Relaxed structures from a DFT study of the reaction SiH3N(CH3)2* → SiH2N(CH3)2* + H* on Si-terminated C54-TiSi2(111) precovered with 5.9 I per nm²

They can include metastable forms and reference structures, such as a clean host or a free molecule. Learned potentials proposed many of the starting structures, and made any amorphous part.

A slab (I8Si48Ti24), relaxed in rev-vdW-DF2 with the first 30 atoms held:
80
Lattice="11.8869 0 0 -3.2621 11.4608 0 0 0 27.5" pbc="T T F"
Si 0.07 2.651 6
Si 6.014 2.651 6
Si 2.945 6.471 6
Si 8.889 6.471 6
Si -0.123 10.292 6
Si 5.82 10.292 6
Si 3.042 1.896 6.934
Si 8.986 1.896 6.934
Si -0.026 5.716 6.934
Si 5.917 5.716 6.934
Si 2.849 9.536 6.934
Si 8.792 9.536 6.934
Ti 5.072 0.384 7.256
Ti 11.016 0.384 7.256
Ti 2.004 4.204 7.256
Ti 7.947 4.204 7.256
Ti -1.065 8.024 7.256
Ti 4.879 8.024 7.256
Ti -0.968 3.448 8.19
Ti 4.975 3.448 8.19
Ti 1.907 7.269 8.19
Ti 7.85 7.269 8.19
Ti -1.162 11.089 8.19
Ti 4.782 11.089 8.19
Si 1.062 1.936 8.512
Si 7.005 1.936 8.512
Si 3.937 5.757 8.512
Si 9.88 5.757 8.512
Si 0.868 9.577 8.512
Si 6.812 9.577 8.512
Si 3.961 1.217 9.441
Si 9.911 1.208 9.445
Si 0.918 5.046 9.443
Si 6.844 5.03 9.432
Si 3.758 8.844 9.441
Si -2.155 8.866 9.436
Si 8.844 3.458 9.71
Si -0.157 7.292 9.732
Si 5.76 7.273 9.714
Si 2.692 11.105 9.713
Si 8.669 11.109 9.722
Si 2.911 3.47 9.759
Si -0.031 2.712 10.517
Si 5.887 2.663 10.5
Si 8.797 6.548 10.501
Si 5.713 10.351 10.49
Si 2.867 6.487 10.623
Si -0.222 10.312 10.603
Ti 1.99 1.154 11.13
Ti 7.951 1.16 11.111
Ti 4.906 4.945 11.109
Ti -1.089 4.989 11.078
Ti 1.814 8.786 11.131
Ti 7.728 8.806 11.076
Ti 4.949 0.367 11.965
Ti 10.91 0.42 11.972
Ti 7.889 4.185 11.971
Ti 1.905 4.314 12.006
Ti 4.783 7.969 11.992
Ti -1.187 8.126 11.979
Si 0.742 6.555 12.14
Si -2.291 10.355 12.138
Si 3.81 2.717 12.24
Si 3.705 10.319 12.243
Si 9.866 2.709 12.261
Si 6.807 6.488 12.264
Si 6.086 2.64 12.837
Si 9.155 6.229 12.84
Si 6.033 10.079 12.831
Si 0.326 2.451 12.873
Si 2.814 6.823 13.204
Si -0.173 10.556 13.187
I 5.857 7.156 14.699
I 2.986 11.409 14.653
I 8.749 3.57 14.771
I -1.766 7.553 14.818
I 7.284 11.219 14.843
I 1.314 3.735 14.88
I 2.16 7.417 15.617
I -0.708 11.065 15.653
